Computed values

| formula | symmetry | system | method | remark | result |
|---|---|---|---|---|---|
| La3Ga5ZrO14 | P321 | at 600 K | r²SCAN | - | κL 1.1 W/(m·K); isotopically pure κph 1.1 W/(m·K); lattice thermal conductivity including grain-boundary scattering (100 nm grains) 1.1 W/(m·K); phononic thermal diffusivity 0.40 mm²/s; heat capacity at constant volume (Cv) 2.87 MJ/(m³ K); heat-capacity-weighted anharmonic phonon linewidth as a percentage of frequency 7.9 |
| Na2CeCdO4 | P2/m | - | r²SCAN | - | rms displacement of Na along the a axis at 298 K 0.118 angstrom; root-mean-square displacement of sodium atoms along b at 298 K 0.129 angstrom; rms displacement of Na along c at 298 K 0.105 angstrom; rms displacement of Ce along the a axis at 298 K 0.071 angstrom; root-mean-square displacement of cerium atoms along b at 298 K 0.061 angstrom; rms displacement of Ce along c at 298 K 0.080 angstrom |
| V2O5 | P2_1/c | CB electrons | r2SCAN + spin-orbit coupling | - | 300 K Seebeck coefficient when doped to 1e+18 carriers per cubic centimeter -536 μV/K; 300 K Seebeck coefficient when doped to 1e+19 carriers per cubic centimeter -341 μV/K; 300 K Seebeck coefficient when doped to 1e+20 carriers per cubic centimeter -171 μV/K; 300 K Seebeck coefficient when doped to 1e+21 carriers per cubic centimeter -76 μV/K |
| CrO3 | Ama2 | - | r2SCAN+rVV10 and r2SCAN | - | main Raman peak position 1068 1/cm; percent area of the most intense Raman band 26; Raman efficiency (strongest line) 590 ×10⁻⁹ per cm per sr; total Raman scattering efficiency 2300 ×10⁻⁹ per cm per sr; average high-frequency dielectric constant ε∞ 4.04 |
| Hg2Cr2O8·H2O | C2/c | valence-band holes | r2SCAN + spin-orbit coupling | The holes are so heavy that they may hop rather than move in bands, which the calculation assumes | maximum S²σ/τ at room temperature 8.5 ×10¹⁰ W/(m K² s); maximum S²σ/τ at 600 K 10 ×10¹⁰ W/(m K² s); maximum S²σ/τ at 900 K 9.7 ×10¹⁰ W/(m K² s) |
| NaCrSe2 | R-3m | at 300 K | r²SCAN | - | κL 7.1 W/(m·K); isotopically pure κph 7.4 W/(m·K); lattice thermal conductivity including grain-boundary scattering (100 nm grains) 5.7 W/(m·K); phononic thermal diffusivity 3.8 mm²/s; heat capacity at constant volume (Cv) 1.89 MJ/(m³ K); heat-capacity-weighted anharmonic phonon linewidth as a percentage of frequency 1.2 |
| BaSrNI | R-3m | - | r2SCAN+rVV10 | - | average on-site IFC (Ba) 79 N/m; average on-site IFC (Sr) 81 N/m; average on-site IFC (N) 62 N/m; average on-site IFC (I) 49 N/m |
| YRh2Si2 | I4/mmm | - | r²SCAN | - | a-axis resistivity at room temperature 26 μΩ·cm; ρ (I ∥ c) at room temperature 12 μΩ·cm |
| Ba3Te2Se | Immm | valence-band holes | r2SCAN + spin-orbit coupling | - | 600 K Seebeck coefficient when doped to 1e+18 carriers per cubic centimeter 602 μV/K; 600 K Seebeck coefficient when doped to 1e+19 carriers per cubic centimeter 406 μV/K; 600 K Seebeck coefficient when doped to 1e+20 carriers per cubic centimeter 225 μV/K; 600 K Seebeck coefficient when doped to 1e+21 carriers per cubic centimeter 93 μV/K |
| SiS2 | P2_1/c | - | r2SCAN+rVV10 and r2SCAN | - | average LO phonon energy 60 meV |
| Ba3PdSn2O9 | P-3m1 | at 300 K | r²SCAN | - | median phonon mean free path for heat conduction 3.6 nm; median group velocity of heat-carrying phonons 3.0 km/s; τ_median of heat-conducting phonons 1.6 ps |
| Ba2HgS3 | Pnma | - | r2SCAN+rVV10 | - | √⟨u²⟩ per Cartesian component for Ba at 298 K 0.103 angstrom; √⟨u²⟩ per Cartesian component for Hg at 298 K 0.116 angstrom; √⟨u²⟩ per Cartesian component for S at 298 K 0.106 angstrom |
| MgFeTi4O10 | Amm2 | - | r2SCAN+U | - | magnetization M 0.00 μB/atom |
| SiB3 | Imma | - | r²SCAN | - | main Raman peak position 189 1/cm; percent area of the most intense Raman band 47; Raman efficiency (strongest line) 7300 ×10⁻⁹ per cm per sr; total Raman scattering efficiency 16000 ×10⁻⁹ per cm per sr; average high-frequency dielectric constant ε∞ 10.35 |
| Rb2Ba3Cu2Sb2S10 | C2/m | - | r2SCAN+rVV10 | - | rms displacement of Cu along the a axis at 298 K 0.152 angstrom; root-mean-square displacement of copper atoms along b at 298 K 0.129 angstrom; rms displacement of Cu along c at 298 K 0.137 angstrom; rms displacement of Sb along the a axis at 298 K 0.110 angstrom; root-mean-square displacement of antimony atoms along b at 298 K 0.109 angstrom; rms displacement of Sb along c at 298 K 0.119 angstrom |
| BaNd2CuO5 | P4/mbm | - | r²SCAN | - | wavenumber shift per unit pressure of the highest-lying mode 5.9 cm-1/GPa; γi of the highest-frequency mode 1.21; smallest Gruneisen parameter of phonon modes at 50 cm-1 and above 0.77; elastic bulk modulus 134 GPa |